| Crystal | Symmetry | Theory | Result |
|---|---|---|---|
| intermetallic SrRuSn3 | I4mm | DFT-r2SCAN | density of states within about 0.2 eV of the Fermi level 0.685 states/eV per atom; Drude plasma energy (mean over directions) 3.687 eV; Drude plasma energy (in the basal plane) 3.618 eV; Drude plasma energy (along c) 3.821 eV; resistivity times mean free path, ρλ (mean over directions) 15.86 10⁻¹⁶ Ω m²; resistivity times mean free path, ρλ (in the basal plane) 15.50 10⁻¹⁶ Ω m² |
| titanium tungsten carbide (Ti2WC2) | Cm | DFT-r2SCAN | lattice constant a 5.254 Å; lattice constant b 3.033 Å; lattice constant c 7.482 Å; density 8.698 g/cm³; mean distance to the nearest neighbour 2.113 Å; mean distance from W to its 3 nearest neighbours 2.111 Å |